| Compound | System | Theory | Remark | Result |
|---|---|---|---|---|
| amorphous In-Ga oxide (In:Ga = 3:1) | In atom (bonded to 5 O; 2.77 Å from the defect) at interstitial H (charge -1; as a hydroxyl; nearest metals In at 2.5 Å, In at 2.6 Å, In at 2.8 Å, In at 3.0 Å and In at 3.3 Å) | r2SCAN | not checked against measurements; a learned potential made the glass; it may ionize in a larger cell; metals trap two of the electrons, and in HSE06 such forms are almost never as stable as charge +1; without the cell's charged background, about 0.2 eV higher per unit of positive charge; with the core hole its sign may differ | initial-state In 1s binding-energy shift (relative to its element's mean in the defect-free film) 0.04 eV; initial-state In 1s binding-energy shift (relative to the same atom without the defect) 0.08 eV |
| a-InGaO (In:Ga = 2:1) | In atom (bonded to 7 O; to 6 O without the defect; 3.65 Å from the defect) at interstitial H (charge -1; as a hydroxyl; nearest metals In at 2.6 Å, In at 2.6 Å, In at 2.8 Å, In at 2.9 Å and In at 3.3 Å) | r2SCAN | not checked against measurements; a learned potential made the glass; metals trap two of the electrons, and in HSE06 such forms are almost never as stable as charge +1; without the cell's charged background, about 0.2 eV higher per unit of positive charge; with the core hole its sign may differ | initial-state In 1s binding-energy shift (relative to its element's mean in the defect-free film) -0.34 eV; initial-state In 1s binding-energy shift (relative to the same atom without the defect) 0.14 eV |
| a-InZnO (In:Zn = 2:1) | In atom (bonded to 6 O; 2.67 Å from the defect) at interstitial H (charge +1; as a hydroxyl; nearest metals Zn at 2.4 Å, In at 2.6 Å, In at 2.7 Å, In at 2.7 Å and Zn at 3.0 Å) | r2SCAN | not checked against measurements; a learned potential made the glass; includes a lasting rearrangement of the glass; without the cell's charged background, about 0.2 eV higher per unit of positive charge; with the core hole its sign may differ | initial-state In 1s binding-energy shift (relative to its element's mean in the defect-free film) -0.12 eV; initial-state In 1s binding-energy shift (relative to the same atom without the defect) 0.22 eV |
| non-crystalline In–Ga–Zn oxide with [In]:[Ga]:[Zn] = 3:2:1 | In atom (neighbours O at 2.01, 2.05, 2.07, 2.25 and 2.44 Å; nearest metal In at 3.06 Å; 2.28 Å from the defect) at an O vacancy (charge +2; the missing O was bonded to 3 In and 1 Ga; nearest metals In at 2.3 Å, In at 2.4 Å, Ga at 2.4 Å, In at 2.5 Å and Ga at 3.7 Å) | r2SCAN | not checked against measurements; a learned potential made the glass; without the cell's charged background, about 0.2 eV higher per unit of positive charge; with the core hole its sign may differ | initial-state In 1s binding-energy shift (relative to its element's mean in the defect-free film) 0.57 eV; initial-state In 1s binding-energy shift (relative to the same atom without the defect) 0.62 eV |
| non-crystalline In–Ga–Zn oxide with [In]:[Ga]:[Zn] = 4:1:1 | In atom (bonded to 6 O; 3.72 Å from the defect) at interstitial H (charge -1; as H on metal; nearest metals Ga at 1.6 Å, In at 2.8 Å, In at 3.1 Å, In at 3.3 Å and Ga at 3.3 Å) | r2SCAN | not checked against measurements; a learned potential made the glass; usually not the lowest form at this charge; without the cell's charged background, about 0.2 eV higher per unit of positive charge; with the core hole its sign may differ | initial-state In 1s binding-energy shift (relative to its element's mean in the defect-free film) -0.14 eV; initial-state In 1s binding-energy shift (relative to the same atom without the defect) -0.04 eV |
| non-crystalline In–Ga–Zn oxide with [In]:[Ga]:[Zn] = 5:1:3 | In atom (bonded to 6 O; 3.90 Å from the defect) at an O vacancy holding two H (charge 0; as two H on metals; the missing O was bonded to 2 In and 2 Zn; nearest metals In at 2.1 Å, Zn at 2.3 Å, In at 2.4 Å, Zn at 2.6 Å and Zn at 3.7 Å) | r2SCAN | not checked against measurements; a learned potential made the glass; with the core hole its sign may differ | initial-state In 1s binding-energy shift (relative to its element's mean in the defect-free film) -0.12 eV; initial-state In 1s binding-energy shift (relative to the same atom without the defect) 0.09 eV |
| a-InGaO (In:Ga = 1:1) | In atom (bonded to 5 O; 3.78 Å from the defect) at interstitial H (charge -1; as H on metal; nearest metals In at 1.7 Å, Ga at 2.7 Å, In at 2.8 Å, Ga at 2.8 Å and Ga at 3.4 Å) | r2SCAN | not checked against measurements; a learned potential made the glass; usually not the lowest form at this charge; without the cell's charged background, about 0.2 eV higher per unit of positive charge; with the core hole its sign may differ | initial-state In 1s binding-energy shift (relative to its element's mean in the defect-free film) 0.22 eV; initial-state In 1s binding-energy shift (relative to the same atom without the defect) 0.04 eV |
| a-InGaO (In:Ga = 1:2) | In atom (bonded to 5 O; to 6 O without the defect; 3.99 Å from the defect) at interstitial H (charge -1; as H on metal; nearest metals Ga at 1.6 Å, In at 1.9 Å, Ga at 2.9 Å, Ga at 3.3 Å and In at 3.6 Å) | r2SCAN | not checked against measurements; a learned potential made the glass; usually not the lowest form at this charge; without the cell's charged background, about 0.2 eV higher per unit of positive charge; with the core hole its sign may differ | initial-state In 1s binding-energy shift (relative to its element's mean in the defect-free film) -0.23 eV; initial-state In 1s binding-energy shift (relative to the same atom without the defect) -0.24 eV |
| amorphous In₂O₃ | In atom (bonded to 5 O; 3.90 Å from the defect) at interstitial H (charge -1; as a hydroxyl; nearest metals In at 2.7 Å, In at 2.8 Å, In at 2.9 Å, In at 3.2 Å and In at 3.7 Å) | r2SCAN | not checked against measurements; a learned potential made the glass; metals trap two of the electrons, and in HSE06 such forms are almost never as stable as charge +1; without the cell's charged background, about 0.2 eV higher per unit of positive charge; with the core hole its sign may differ | initial-state In 1s binding-energy shift (relative to its element's mean in the defect-free film) 0.00 eV; initial-state In 1s binding-energy shift (relative to the same atom without the defect) 0.01 eV |
| a-InGaO (In:Ga = 1:5) | In atom (neighbours O at 2.11, 2.14, 2.17, 2.17, 2.20 and 2.35 Å; nearest metal Ga at 3.17 Å), undefected host, quenched structure no. 8 | r2SCAN | not checked against measurements; a learned potential made the glass | initial-state In 1s binding-energy shift (relative to its element's mean in the defect-free film) -0.31 eV |
| non-crystalline In–Ga–Zn oxide with [In]:[Ga]:[Zn] = 2:1:2 | In atom (bonded to 5 O; 2.76 Å from the defect) at interstitial H (charge +1; as a hydroxyl; nearest metals Zn at 2.5 Å, In at 2.7 Å, Zn at 2.7 Å, In at 2.8 Å and In at 3.5 Å) | r2SCAN | not checked against measurements; a learned potential made the glass; includes a lasting rearrangement of the glass; without the cell's charged background, about 0.2 eV higher per unit of positive charge; with the core hole its sign may differ | initial-state In 1s binding-energy shift (relative to its element's mean in the defect-free film) 0.21 eV; initial-state In 1s binding-energy shift (relative to the same atom without the defect) -0.02 eV |
| non-crystalline In–Ga–Zn oxide with [In]:[Ga]:[Zn] = 4:2:3 | In atom (neighbours O at 2.09, 2.11, 2.13 and 2.14 Å; nearest metal Zn at 3.11 Å; 2.34 Å from the defect) at an O vacancy (charge +2; the missing O was bonded to 1 In, 1 Ga and 1 Zn; nearest metals In at 2.3 Å, Zn at 2.7 Å, Zn at 2.7 Å, Ga at 3.2 Å and Ga at 3.4 Å) | r2SCAN | not checked against measurements; a learned potential made the glass; includes a lasting rearrangement of the glass; without the cell's charged background, about 0.2 eV higher per unit of positive charge; with the core hole its sign may differ | initial-state In 1s binding-energy shift (relative to its element's mean in the defect-free film) 0.81 eV; initial-state In 1s binding-energy shift (relative to the same atom without the defect) 0.43 eV |
| amorphous phase of InGaZnO₄ (3 K/ps quench) | In atom (bonded to 6 O; 3.49 Å from the defect) at an O vacancy holding one H (charge -1; as H on metal; the missing O was bonded to 3 Ga; nearest metals Ga at 1.7 Å, Ga at 2.0 Å, Ga at 2.2 Å, Ga at 3.0 Å and Zn at 3.3 Å) | r2SCAN | not checked against measurements; a learned potential made the glass; metals trap two of the electrons, and in HSE06 such forms are almost never as stable as charge +1; without the cell's charged background, about 0.2 eV higher per unit of positive charge; with the core hole its sign may differ | initial-state In 1s binding-energy shift (relative to its element's mean in the defect-free film) -0.21 eV; initial-state In 1s binding-energy shift (relative to the same atom without the defect) 0.05 eV |
| non-crystalline In–Ga–Zn oxide with [In]:[Ga]:[Zn] = 2:1:3 | In atom (with a share of the trapped electrons; neighbours O at 2.05, 2.18, 2.50 and 2.50 Å; nearest metal In at 2.72 Å; 1.36 Å from the defect) at an O vacancy holding one H (charge -1; as H on metal; the missing O was bonded to 2 In and 2 Zn; nearest metals In at 1.4 Å, In at 2.3 Å, Zn at 2.4 Å, Zn at 3.1 Å and Zn at 3.1 Å) | r2SCAN | not checked against measurements; a learned potential made the glass; it may ionize in a larger cell; metals trap two of the electrons, and in HSE06 such forms are almost never as stable as charge +1; without the cell's charged background, about 0.2 eV higher per unit of positive charge; with the core hole its sign may differ | initial-state In 1s binding-energy shift (relative to its element's mean in the defect-free film) 0.15 eV; initial-state In 1s binding-energy shift (relative to the same atom without the defect) 0.51 eV |
| non-crystalline In–Ga–Zn oxide with [In]:[Ga]:[Zn] = 3:1:1 | In atom (bonded to 5 O; to 6 O without the defect; 2.56 Å from the defect) at an O vacancy holding two H (charge 0; as two H on metals; the missing O was bonded to 4 In; nearest metals In at 2.1 Å, In at 2.2 Å, In at 2.4 Å, In at 2.6 Å and In at 3.8 Å) | r2SCAN | not checked against measurements; a learned potential made the glass; the structure isn't a minimum in HSE06; with the core hole its sign may differ | initial-state In 1s binding-energy shift (relative to its element's mean in the defect-free film) 0.31 eV; initial-state In 1s binding-energy shift (relative to the same atom without the defect) 0.37 eV |
| a-InZnO (In:Zn = 1:2) | In atom (with a share of the trapped electrons; neighbours O at 2.16, 2.21, 2.24 and 2.25 Å; nearest metal Zn at 2.88 Å; 3.12 Å from the defect) at interstitial H (charge -1; as a hydroxyl; nearest metals Zn at 2.4 Å, Zn at 2.4 Å, In at 2.6 Å, In at 2.7 Å and Zn at 2.7 Å) | r2SCAN | not checked against measurements; a learned potential made the glass; it may ionize in a larger cell; metals trap two of the electrons, and in HSE06 such forms are almost never as stable as charge +1; includes a lasting rearrangement of the glass; without the cell's charged background, about 0.2 eV higher per unit of positive charge; with the core hole its sign may differ | initial-state In 1s binding-energy shift (relative to its element's mean in the defect-free film) 0.27 eV; initial-state In 1s binding-energy shift (relative to the same atom without the defect) 0.13 eV |
| non-crystalline In–Ga–Zn oxide with [In]:[Ga]:[Zn] = 10:1:1 | In atom (bonded to 5 O; 3.06 Å from the defect) at interstitial H (charge -1; as H on metal; nearest metals In at 1.7 Å, In at 2.0 Å, In at 3.1 Å, In at 3.5 Å and Ga at 3.7 Å) | r2SCAN | not checked against measurements; a learned potential made the glass; usually not the lowest form at this charge; without the cell's charged background, about 0.2 eV higher per unit of positive charge; with the core hole its sign may differ | initial-state In 1s binding-energy shift (relative to its element's mean in the defect-free film) -0.20 eV; initial-state In 1s binding-energy shift (relative to the same atom without the defect) -0.01 eV |
| amorphous In-Zn oxide (In:Zn = 5:1) | In atom (bonded to 5 O; 3.49 Å from the defect) at an O vacancy holding two H (charge +2; as one H on metal and a hydroxyl; the missing O was bonded to 3 In; nearest metals In at 2.0 Å, In at 2.3 Å, In at 2.7 Å, Zn at 2.8 Å and In at 3.5 Å) | r2SCAN | not checked against measurements; a learned potential made the glass; without the cell's charged background, about 0.2 eV higher per unit of positive charge; with the core hole its sign may differ | initial-state In 1s binding-energy shift (relative to its element's mean in the defect-free film) 0.29 eV; initial-state In 1s binding-energy shift (relative to the same atom without the defect) 0.01 eV |
| amorphous In-Ga-Zn oxide (In:Ga:Zn = 1:4:1) | In atom (bonded to 6 O; 2.76 Å from the defect) at interstitial H (charge -1; as a hydroxyl; nearest metals Ga at 2.5 Å, Ga at 2.6 Å, In at 2.8 Å, Ga at 2.8 Å and Ga at 3.6 Å) | r2SCAN | not checked against measurements; a learned potential made the glass; metals trap two of the electrons, and in HSE06 such forms are almost never as stable as charge +1; without the cell's charged background, about 0.2 eV higher per unit of positive charge; with the core hole its sign may differ | initial-state In 1s binding-energy shift (relative to its element's mean in the defect-free film) -0.39 eV; initial-state In 1s binding-energy shift (relative to the same atom without the defect) -0.13 eV |
| non-crystalline In–Ga–Zn oxide with [In]:[Ga]:[Zn] = 2:3:1 | In atom (bonded to 4 O; 3.41 Å from the defect) at an O vacancy with one H 2.5 Å away (charge -1; as H on metal; the missing O was bonded to 2 In, 1 Ga and 1 Zn; the metals nearest to the vacant site are In at 1.6 Å, Ga at 1.7 Å, Zn at 2.3 Å, In at 2.6 Å and In at 3.5 Å) | r2SCAN | not checked against measurements; a learned potential made the glass; metals trap two of the electrons, and in HSE06 such forms are almost never as stable as charge +1; without the cell's charged background, about 0.2 eV higher per unit of positive charge; with the core hole its sign may differ | initial-state In 1s binding-energy shift (relative to its element's mean in the defect-free film) 0.40 eV; initial-state In 1s binding-energy shift (relative to the same atom without the defect) -0.11 eV |
| non-crystalline In–Ga–Zn oxide with [In]:[Ga]:[Zn] = 1:1:2 | In atom (bonded to 5 O; to 6 O without the defect; 2.33 Å from the defect) at an O vacancy (charge +2; the missing O was bonded to 2 In and 2 Zn; nearest metals Zn at 2.3 Å, In at 2.3 Å, In at 2.3 Å, Zn at 2.8 Å and Zn at 3.2 Å) | r2SCAN | not checked against measurements; a learned potential made the glass; without the cell's charged background, about 0.2 eV higher per unit of positive charge; with the core hole its sign may differ | initial-state In 1s binding-energy shift (relative to its element's mean in the defect-free film) 0.26 eV; initial-state In 1s binding-energy shift (relative to the same atom without the defect) 0.83 eV |
| non-crystalline In–Ga–Zn oxide with [In]:[Ga]:[Zn] = 1:3:6 | In atom (bonded to 6 O; 3.71 Å from the defect) at interstitial H (charge +1; as a hydroxyl; nearest metals Zn at 2.4 Å, Zn at 2.4 Å, Zn at 2.5 Å, Ga at 2.6 Å and Zn at 2.6 Å) | r2SCAN | not checked against measurements; a learned potential made the glass; without the cell's charged background, about 0.2 eV higher per unit of positive charge; with the core hole its sign may differ | initial-state In 1s binding-energy shift (relative to its element's mean in the defect-free film) 0.23 eV; initial-state In 1s binding-energy shift (relative to the same atom without the defect) 0.22 eV |
| amorphous In-Ga-Zn oxide (In:Ga:Zn = 5:1:6) | In atom (neighbours O at 2.05, 2.11, 2.12, 2.22 and 2.26 Å; nearest metal Zn at 3.01 Å; 2.66 Å from the defect) at interstitial H (charge +1; as a hydroxyl; nearest metals Ga at 2.6 Å, In at 2.7 Å, In at 2.8 Å, In at 2.9 Å and Zn at 3.3 Å) | r2SCAN | not checked against measurements; a learned potential made the glass; without the cell's charged background, about 0.2 eV higher per unit of positive charge; with the core hole its sign may differ | initial-state In 1s binding-energy shift (relative to its element's mean in the defect-free film) 0.49 eV; initial-state In 1s binding-energy shift (relative to the same atom without the defect) 0.43 eV |
| a-InZnO (In:Zn = 1:5) | In atom (bonded to 5 O; to 6 O without the defect; 2.49 Å from the defect) at an O vacancy (charge +2; the missing O was bonded to 2 In and 2 Zn; nearest metals In at 2.4 Å, In at 2.5 Å, Zn at 2.6 Å, Zn at 2.6 Å and Zn at 3.4 Å) | r2SCAN | not checked against measurements; a learned potential made the glass; without the cell's charged background, about 0.2 eV higher per unit of positive charge; with the core hole its sign may differ | initial-state In 1s binding-energy shift (relative to its element's mean in the defect-free film) 0.34 eV; initial-state In 1s binding-energy shift (relative to the same atom without the defect) 0.12 eV |
| amorphous In-Zn oxide (In:Zn = 1:3) | In atom (neighbours O at 2.07, 2.22, 2.27, 2.27 and 2.37 Å; H at 1.73 Å; nearest metal Zn at 2.90 Å; 1.73 Å from the defect) at an O vacancy with one H 3.4 Å away (charge -1; as H on metal; the missing O was bonded to 3 In and 1 Zn; the metals nearest to the vacant site are In at 1.7 Å, Zn at 2.0 Å, Zn at 2.2 Å, Zn at 2.7 Å and Zn at 3.0 Å) | r2SCAN | not checked against measurements; a learned potential made the glass; it may ionize in a larger cell; metals trap two of the electrons, and in HSE06 such forms are almost never as stable as charge +1; without the cell's charged background, about 0.2 eV higher per unit of positive charge; with the core hole its sign may differ | initial-state In 1s binding-energy shift (relative to its element's mean in the defect-free film) -0.08 eV; initial-state In 1s binding-energy shift (relative to the same atom without the defect) 0.04 eV |